Computed values

BiS2 (C2/m, no. 12), scheme: MBD-FI, parts: layers
functional: HSE06+TS (on r2SCAN+D4's structures)
exfoliation energy in HSE06+TS: 24.1 meV/Å²